{"formula": "Zr3InN", "sg": "Pm-3m, cubic", "case": "uniaxial strain ε = -2% along [001]", "xc": "AM05", "remark": "doubtful", "energy relative to the unstrained structure [meV atom⁻¹]": 0.349}
{"formula": "Zn5SeTe4", "sg": "Cm, monoclinic", "case": "uniaxial strain ε = +2% along [001]", "xc": "CHGNet 0.3.0 (machine-learned potential)", "energy relative to the unstrained structure [meV atom⁻¹]": 1.110, "uniaxial normal stress (compression negative) [GPa]": 0.633}
{"formula": "Sc2GaSb", "sg": "Cmcm, orthorhombic", "case": "uniaxial strain ε = -2.4% along [001]", "xc": "CHGNet 0.3.0 (machine-learned potential)", "energy relative to the unstrained structure [meV atom⁻¹]": 0.949, "uniaxial normal stress (compression negative) [GPa]": -0.514}
{"formula": "Ba5Ga5Sn", "sg": "P-6m2, hexagonal", "case": "(0001) plane strained biaxially by +1.2%", "xc": "PET-OMAD-S (machine-learned potential)", "energy relative to the unstrained structure [meV atom⁻¹]": 1.462, "average in-plane stress (tensile positive) [GPa]": 0.617}
{"formula": "Pd2In3", "sg": "P-3m1, trigonal", "case": "(0001) plane strained biaxially by -1.2%", "xc": "DFT-PBEsol", "remark": "doubtful", "energy relative to the unstrained structure [meV atom⁻¹]": 3.605}
{"formula": "PdSn4", "sg": "Ccce, orthorhombic", "case": "uniaxial strain ε = +1% along [100]", "xc": "vdW-DF-C09", "energy relative to the unstrained structure [meV atom⁻¹]": 0.713, "uniaxial normal stress (compression negative) [GPa]": 0.906}
{"formula": "ScPb2TaO6", "sg": "P4/mbm, tetragonal", "case": "uniaxial strain ε = -1% along [100]", "xc": "DFT-PBEsol", "energy relative to the unstrained structure [meV atom⁻¹]": 0.965, "uniaxial normal stress (compression negative) [GPa]": -2.167}
{"formula": "WMo2TaO8", "sg": "P2/m, monoclinic", "case": "sheared by +1.12% between the [100] and [001] axes", "xc": "PET-OMAD-S (machine-learned potential)", "energy relative to the unstrained structure [meV atom⁻¹]": 1.399, "shearing stress (τ) [GPa]": 3.505}
{"formula": "Be2Zn3S3Te2", "sg": "R3m, rhombohedral", "case": "sheared by +5.4% between the [0001] and [1-100] axes", "xc": "PET-OMat-S+D3(BJ) (machine-learned potential)", "energy relative to the unstrained structure [meV atom⁻¹]": 4.737, "shearing stress (τ) [GPa]": 1.353}
{"formula": "MnAl", "sg": "Pm-3m, cubic", "case": "(001) plane strained biaxially by +1.6%", "xc": "SevenNet-l3i5 (machine-learned potential)", "energy relative to the unstrained structure [meV atom⁻¹]": 1.144, "average in-plane stress (tensile positive) [GPa]": 0.930}
{"formula": "K3BiAs6Se12", "sg": "P-3", "case": "+2% uniaxial strain along [1-100]", "xc": "DFT-PBEsol", "energy relative to the unstrained structure [meV atom⁻¹]": 1.013, "uniaxial normal stress (compression negative) [GPa]": 0.669}
{"formula": "CuScSeTe", "sg": "R3m, rhombohedral", "case": "uniaxial strain ε = -1.5% along [11-20]", "xc": "DFT-r2SCAN", "energy relative to the unstrained structure [meV atom⁻¹]": 0.910, "uniaxial normal stress (compression negative) [GPa]": -0.694}
{"formula": "FeMn3Ni3", "sg": "R3m", "case": "+1.6% uniaxial strain along [0001]", "xc": "MEAM (force field)", "energy relative to the unstrained structure [meV atom⁻¹]": 1.797, "uniaxial normal stress (compression negative) [GPa]": 3.072}
{"formula": "CaZrNb2O8", "sg": "I-4m2, tetragonal", "case": "sheared by +3% between the [110] and [001] axes", "xc": "PET-OMAD-S (machine-learned potential)", "energy relative to the unstrained structure [meV atom⁻¹]": 0.680, "shearing stress (τ) [GPa]": 0.593}
{"formula": "Ga3Al4N3As4", "sg": "Imm2, orthorhombic", "case": "sheared by +2.25% between the [010] and [001] axes", "xc": "MACE-MPA-0 (machine-learned potential)", "remark": "doubtful: it relaxed to a cell whose proportions differ from the given one's by over 8%", "energy relative to the unstrained structure [meV atom⁻¹]": 1.145, "shearing stress (τ) [GPa]": 0.947}
{"formula": "CoIn3", "sg": "P4_2/mnm, tetragonal", "case": "uniaxial strain ε = +2.25% along [110]", "xc": "DFT-PBEsol", "energy relative to the unstrained structure [meV atom⁻¹]": 3.905, "uniaxial normal stress (compression negative) [GPa]": 2.757}